| Crystal | System | Method | Remark | Result |
|---|---|---|---|---|
| Co(CH3C(O)CHC(CH2)O)(acac)2 adsorbed on Al/Co-terminated CoAl(110) | acac: acetylacetonate | r2SCAN+rVV10//rev-vdW-DF2 | the same calculation in rev-vdW-DF2 missed its lab check; close to its periodic image, so may depend on the cell's size; the slab's lower magnetic state isn't used | reaction energy to form it from solid cobalt and gaseous CH₄, H₂O and H₂ 14.48 eV |
| H interstitial near the SiO₂/Si(001) interface (model 2) | 0.1 Å into the Si from interface 2, bonded to 2 Si at charge +1, bonded to 1 Si at charge -1, Fermi level at the VBM of Si, against H2 molecules | HSE06 | one site in one model; not checked against measurements | defect formation energy E_f for q = 0 0.93 eV |
| adsorbed CH₃C(CH)CH on ε-TaN(101̄1) (N termination) | - | rev-vdW-DF2 | this method missed its lab check | formation energy referenced to gas-phase CH₄ and H₂ 2.31 eV |
| one F atom replacing one O atom in a-InGaZnO₄ at a reduced density of 4.75 g/cm³ | Fermi level at the conduction band edge, reference states ½F₂ and ½O₂, oxygen site with original nearest neighbors Ga (1.81 Å) and In (2.05, 2.21 Å) | HSE06 (relaxed in HSE06) | a learned potential made the glass; not checked against measurements; one site in one model; may include the glass's own relaxation | E^f (q = +1) -0.19 eV |
| SiHI adsorbed on Si-terminated Mo5Si3(110) | - | RPBE//rev-vdW-DF2 | the same calculation in rev-vdW-DF2 missed its lab check | formation energy relative to SiH₄(g), HI(g) and H₂(g) -1.16 eV |
| AlH₂(N(CH₃)₃) adsorption on Al-terminated RuAl(100) | - | rev-vdW-DF2 | this method missed its lab check | reaction energy to form it from solid aluminum and gaseous CH₄, NH₃ and H₂ 1.35 eV |
| CHCHCHCCHC/Rh(111) adsorption system | - | RPBE//rev-vdW-DF2 | the same calculation in rev-vdW-DF2 missed its lab check | formation energy referenced to gas-phase CH₄ and H₂ 8.20 eV |
| substitutional F at the O site in a-InGaZnO with In:Ga:Zn = 1:2:1 | in place of an O atom that had three Ga neighbors at 1.88, 1.93 and 1.98 Å, Fermi level at the bottom of the conduction band, with 1/2 F₂ and 1/2 O₂ as references | HSE06 (relaxed in HSE06) | a learned potential made the glass; not checked against measurements; one site in one model | E^f (q = +1) -0.80 eV |
| substitutional F at the O site in a-InGaZnO with In:Ga:Zn = 2:2:1 | averaged over sites, E_F = CBM, ½F₂ and ½O₂ references | HISS | a learned potential made the glass; not checked against measurements; some sites trap no further electrons; some of its traps are shallow in r2SCAN, and may ionise in a larger cell | E^f (q = -1) 0.25 eV |
| H interstitial at the interface of coherently strained Si₀.₇₅Ge₀.₂₅ on Si(001) | 6.8 Å into the Si from interface 1, bonded to 2 Si at charge +1, bonded to 1 Si at charge -1, Fermi level at the VBM of Si0.75Ge0.25, against H2 molecules | r2SCAN | one site in one model; not checked against measurements | defect formation energy E_f for q = +1 1.32 eV; defect formation energy E_f for q = 0 1.68 eV; defect formation energy E_f for q = -1 1.93 eV |
| CCC(CH₃)CO/Ru(101̄5) adsorption system | - | optB88-vdW//rev-vdW-DF2 | the same calculation in rev-vdW-DF2 missed its lab check | formation energy relative to CH₄(g), H₂O(g) and H₂(g) 4.41 eV |
| H2O/2OH defect from one additional water molecule in amorphous In-Ga-Zn-O (cation composition 2:1:2) | at a site beside a void where it rests at charge 0 as two hydroxyls, with O bonded to In at 2.11 Å, In at 2.22 Å, and O bonded to Ga at 1.85 Å, In at 2.16 Å, Fermi level at the conduction band minimum, against water vapour | HSE06 | a learned potential made the glass; not checked against measurements, and a related check on crystals missed; without dispersion; one site in one model | E^f (q = 0) -0.80 eV |
| NiCp adsorbed on Al/Ni-terminated NiAl(110) | - | RPBE//rev-vdW-DF2 | the same calculation in rev-vdW-DF2 missed its lab check | energy of formation from Ni(s), CH₄(g) and H₂(g) 6.16 eV |
| interstitial N₂ in an amorphous In–Ga–Zn oxide with atomic ratio In:Ga:Zn = 2:1:3 | E_F = E_C, N₂ gas reference, site bordering a void, molecular N₂ for q = 0, one N without metal bonds, the other with N–Zn bond length 2.20 Å | HSE06 (relaxed in HSE06) | a learned potential made the glass; not checked against measurements; without dispersion; one site in one model | E^f (q = 0) 1.79 eV |
| interstitial oxygen in amorphous indium gallium oxide (In:Ga = 1:2) | Fermi energy at the conduction band edge, ½O₂ reference, site relaxing to an O–O peroxide dimer in the 0 charge state, with Ga at 1.83 Å and In at 2.26 Å on one end, two In at 2.14 and 2.45 Å on the other | DD-PBE0 | a learned potential made the glass; not checked against measurements, and a related check on crystals missed; one site in one model | E^f (q = 0) 0.97 eV |
| CCHCC/Cu(111) adsorption system | - | optB88-vdW//rev-vdW-DF2 | the same calculation in rev-vdW-DF2 missed its lab check | formation energy referenced to gas-phase CH₄ and H₂ 7.98 eV |
| atomic O surface species on the Si-terminated (111) face of NiSi₂ | - | r2SCAN+rVV10//rev-vdW-DF2 | the same calculation in rev-vdW-DF2 missed its lab check | formation energy referenced to gas-phase H₂O and H₂ -0.01 eV |
| H interstitial near the amorphous HfO₂/amorphous SiO₂ interface | depth of 0.4 Å in amorphous SiO₂ from interface 2, 1 O neighbor(s) in charge state +1, 1 Si neighbor(s) in charge state -1, E_F = E_VBM of a-HfO₂, referenced to molecular H₂ | HSE06 | one site in one model; not checked against measurements | defect formation energy E_f for q = +1 -3.34 eV |
| Mo(CH₂CHCH₂)₃(CH₂CHCH)/Mo(110) adsorption system | - | RPBE//rev-vdW-DF2 | the same calculation in rev-vdW-DF2 missed its lab check | energy of formation from Mo(s), CH₄(g) and H₂(g) 12.66 eV |
| one added water molecule (whole or as two hydroxyls) in amorphous In-Ga-Zn oxide (In:Ga:Zn = 4:2:3) | at a site beside a void where it rests at charge 0 as two hydroxyls, with O bonded to Zn at 2.02 Å, In at 2.18 Å, In at 2.43 Å, and O bonded to Zn at 2.01 Å, Zn at 2.07 Å, In at 2.42 Å, Fermi level at the conduction band minimum, against water vapour | HISS | a learned potential made the glass; not checked against measurements, and a related check on crystals missed; without dispersion; one site in one model | E^f (q = 0) -0.61 eV |
| substitutional Cl on the O site in amorphous Ga-Zn-O (Ga:Zn = 1:1) | O position with first-shell Ga at 1.83, 1.84 Å and Zn at 1.98 Å in the undefected host, E_F at the CB minimum, (1/2)Cl₂ and (1/2)O₂ as energy references | HISS | a learned potential made the glass; not checked against measurements; one site in one model; the ion has left its site, so it's more like an interstitial near a neutral vacancy | E^f (q = -1) 2.70 eV |
| Ru(cyclo[CH2CHCHCHCHCH]) adsorbed on Ru/Si-terminated CsCl-type RuSi(110) | - | r2SCAN+rVV10//rev-vdW-DF2 | the same calculation in rev-vdW-DF2 missed its lab check | energy of formation from Ru(s), CH₄(g) and H₂(g) 6.79 eV |
| CHCHCHCHCH on the silicon-terminated (021) surface of C49-phase TiSi₂ (lattice parameters a < c < b) | - | rev-vdW-DF2 | this method missed its lab check | formation energy referenced to gas-phase CH₄ and H₂ 5.07 eV |
| SiBrI adsorbed on Si-terminated tetragonal WSi2(112) | - | RPBE//rev-vdW-DF2 | the same calculation in rev-vdW-DF2 missed its lab check | energy of formation from HBr(g), SiH₄(g), HI(g) and H₂(g) -1.58 eV |